compound & space group & system & method & result \\
\hline
SnS$_2$(011) & Imma & - & r2SCAN+rVV10 & surface energy 0.3 J/m2 \\
CuGeAsSe & R3m & neutral missing selenium atom ($\mathrm{v_{Se}}$), Se-rich chemical potentials & r2SCAN & formation energy 1.8 eV \\